Calculated properties

Crystal, System, Theory, Remark, E(pre-reaction complex) − E(empty glass) − E(free molecule) [eV]
"amorphous SiOCN (hydrogen content 11 at.%, cell composition Si40O40N18C10H14)", "reaction Si-C + HCl → Si-Cl + H-C of one molecule with one Si-C bond, one Si–C site (2.03 Å) chosen for a low transition state, Si attacked and bonded to 1 O, 1 N and 2 C, C leaving and bonded to 4 Si at 99°, 115° and 116° to the bond", r2SCAN+rVV10, not checked against measurements; the glass is a bond-switching model, -0.56